rev-vdW-DF2 run on SiHF₂(a) → SiF₂(a) + H(a) on the Si-terminated (112) face of the tetragonal polymorph of MoSi₂ (remark: this method missed its lab check; no saddle, as the path falls straight to the products) finished: energy of the highest point on the proposed path relative to the adsorbed reactant = 0.37 eV
rev-vdW-DF2 run on NO(ads) → N(ads) + O(ads) on γ-TiAl(110) (Al-terminated) (remark: this method missed its lab check; no saddle was found on the path) finished: energy of the highest point on the proposed path relative to the adsorbed reactant = 0.00 eV
RPBE//rev-vdW-DF2 run on the reaction SiFI* → SiF* + I* on Si-terminated NiSi2(111) (remark: no saddle, as the path falls straight to the products; the top lies below the separated reactants or products) finished: energy of the highest point on the proposed path relative to the adsorbed reactant = -0.01 eV
r2SCAN+rVV10//rev-vdW-DF2 run on surface reaction Zn(C₂H₅)₂F_ads → Zn(C₂H₅)₂_ads + F_ads on single-crystal Mo(110) (remark: the same calculation in rev-vdW-DF2 missed its lab check; a bond is so stretched that an adsorbate may be little more than its pieces; the path may not begin at the reactant's pose; no saddle was found on the path) finished: energy of the highest point on the proposed path relative to the adsorbed reactant = 0.00 eV